Computed values

PBEsol gives chalcopyrite LiInS2 in I-42d an enthalpy of formation of -1.04 eV/atom.

PBEsol predicts that orthorhombic GeNiPtSi in Pmn21 has an a-axis lattice constant of 3.526 Å, a length of lattice vector b of 5.445 Å, a length of lattice vector c of 5.870 Å, a theoretical density of 10.45 g/cm^3 and a mean nearest-neighbor separation of 2.365 Å.

PBEsol predicts that trigonal C2SiZr in P3m1 (P3m1 order with 12% unlike pairs) has a theoretical density of 4.525 g/cm^3, a mean nearest-neighbor separation of 1.997 Å, an a-axis lattice constant of 3.298 Å and a length of lattice vector c of 22.34 Å.

PBE gives cubic HfMgO6SrTi in F-43m (at 8 GPa) a calculated band-gap energy of 1.61 eV.

HSE06@PBE gives monoclinic ordered Ge0.25Si0.75 in Cm a calculated E_g (direct) of 1.284 eV.

LDA gives rhombohedral C2N3Ta5 in R-3m (at 8 GPa) a density of states within about 0.2 eV of the Fermi energy of 0.360 states/eV per atom.

PBE gives tetragonal Fe2MnPt3 in P4/mmm a volume per atom of 14.3 A^3/atom.

PBE predicts that hexagonal CoIr in P63/mmc (remark: not the ground state) has an a-axis lattice constant of 2.668 Å, a length of lattice vector c of 8.390 Å, a theoretical density of 16.13 g/cm^3, a mean nearest-neighbor separation of 2.602 Å, a min. Ir–1NN distance of 2.602 Å and a distance from Ir to its farthest first-shell neighbor of 2.668 Å.